Calculated properties

1. Sc2MnRu3Si4 [C222]: LDA (remark: doubtful: it includes the strain energy of another functional's geometry) energy relative to the composition-weighted average of ScMn₂Si₂ and ScRu₂Si₂ in their I4/mmm forms 41.65 meV per atom
2. tetragonal CaScRh₂ intermetallic [P4/mmm, No. 123], same cell size and shape as CaYRh₂: r²SCAN bulk resistivity at room temperature 4.7 μΩ cm
3. 4H-SnS₂ [P6₃mc, No. 186], under biaxial strain of +1% in the (0001) plane: DD-r²SCANH calculated direct gap Eg,dir 2.597 eV [experiment: unstrained SnS2 (CdI2 type, P-3m1): smallest direct gap = 2.88 eV (single crystal, forbidden direct transitions, optical absorption)]
4. tetragonal sodium rubidium selenide (NaRbSe) [P4/nmm, No. 129]: vdW-DF-cx wavenumber of the lowest-lying optical phonon at the Brillouin zone centre (negative if imaginary) -53.17 1/cm